First-principles data

Within r²SCAN+rVV10, monoclinic Rb3CePu2Te6 (space group C2/m) is found to have an enthalpy of formation of -1.53 eV per atom. Within DFT (r2SCAN), orthorhombic Cu3ZrS4 (space group Amm2) is found to have an enthalpy of formation of -0.81 eV per atom. rhombohedral K6HfF12 (space group R-3) was studied in DFT (r2SCAN), where its enthalpy of formation equals -2.96 eV per atom. Within r²SCAN+rVV10, rhombohedral Na2SrPbBr6 (space group R3) is found to have an enthalpy of formation of -1.73 eV per atom. Within DFT (r2SCAN), monoclinic Pa8HfS17 (space group C2/m) is found to have an enthalpy of formation of -1.92 eV per atom. rhombohedral Sc2Ni6B (space group R-3m) was studied in DFT (r2SCAN), where its enthalpy of formation equals -0.49 eV per atom. Within r²SCAN+rVV10, rhombohedral LiAcNI (space group R3m) is found to have an enthalpy of formation of -1.33 eV per atom. Within DFT (r2SCAN), monoclinic ordered Ta2.5Nb2.5W (space group C2/m) is found to have an enthalpy of formation of -0.03 eV per atom. Within DFT (r2SCAN), rhombohedral La3Pd8In (space group R3m) is found to have an enthalpy of formation of -0.77 eV per atom. Within DFT (r2SCAN), monoclinic La2Mg3Ru2 (space group C2/m) is found to have an enthalpy of formation of -0.15 eV per atom. Within DFT (r2SCAN), tetragonal La2Ir4InSn3 (space group P-4m2) is found to have an enthalpy of formation of -0.65 eV per atom. Within DFT (r2SCAN), monoclinic FeCoP4 (space group P2/m) is found to have an enthalpy of formation of -0.46 eV per atom. Na3CrO4 (space group P21) was studied in r²SCAN+U, where its enthalpy of formation equals -1.96 eV per atom. tetragonal CaRh2GaSn (space group P4/nmm) was studied in DFT (r2SCAN), where its enthalpy of formation equals -0.69 eV per atom. tetragonal Pd3CuAl4 (space group P4/mmm) was studied in DFT (r2SCAN), where its enthalpy of formation equals -0.73 eV per atom. monoclinic Ca2SiS8O28 (space group P21/c) was studied in DFT (r2SCAN), where its enthalpy of formation equals -1.71 eV per atom. Within DFT (r2SCAN), orthorhombic ZrFe6Ge6 (space group Immm) is found to have an enthalpy of formation of -0.19 eV per atom. orthorhombic Zr3IrCu2 (space group Cmmm) was studied in DFT (r2SCAN), where its enthalpy of formation equals -0.41 eV per atom. Within DFT (r2SCAN), monoclinic Sc7C2Cl10 (space group C2/m) is found to have an enthalpy of formation of -2.06 eV per atom. monoclinic PbSn2GeBr8 (space group P2/m) was studied in r²SCAN+rVV10, where its enthalpy of formation equals -0.77 eV per atom. Within r²SCAN+rVV10, monoclinic CsTl3Cl6 (space group P21/c) is found to have an enthalpy of formation of -1.35 eV per atom. Within DFT (r2SCAN), monoclinic Cs2Cd2O3 (space group P21/c) is found to have an enthalpy of formation of -1.23 eV per atom. Within DFT (r2SCAN), hexagonal Pt2InBi (space group P-6m2) is found to have an enthalpy of formation of -0.46 eV per atom. Within DFT (r2SCAN), orthorhombic Ti4Co2Ge5 (space group Ibam) is found to have an enthalpy of formation of -0.46 eV per atom. orthorhombic CaAu3Zn2 (space group Cmcm) was studied in DFT (r2SCAN), where its enthalpy of formation equals -0.50 eV per atom. Within r²SCAN+U+rVV10, ZrVBr6 (space group P-31m) is found to have an enthalpy of formation of -1.43 eV per atom. Within r²SCAN+rVV10, monoclinic CsTlCdBr4 (space group P21/m) is found to have an enthalpy of formation of -1.30 eV per atom. monoclinic Pb2Cu2Cl7 (space group C2/m) was studied in r²SCAN+rVV10, where its enthalpy of formation equals -1.05 eV per atom. Within r²SCAN+rVV10, orthorhombic GdSeBr (space group Pmmn) is found to have an enthalpy of formation of -2.13 eV per atom. Within DFT (r2SCAN), Eu3RuO7 (space group Cmcm) is found to have an enthalpy of formation of -2.58 eV per atom. Within DFT (r2SCAN), monoclinic Ge2Ta2O8(SO4) (space group Cc) is found to have an enthalpy of formation of -2.20 eV per atom. Within r²SCAN+rVV10, triclinic C18H20CuN6O14 (space group P-1) is found to have an enthalpy of formation of -0.33 eV per atom.